First-principles data

## diffusion of the interstitial N along the Σ5 (210)[001] symmetric tilt grain boundary in CsCl-type RuAl
RPBE results
remark: not checked against measurements
segregation energy of the defect from the RuAl lattice interior (negative = trapped at the boundary): -0.13 eV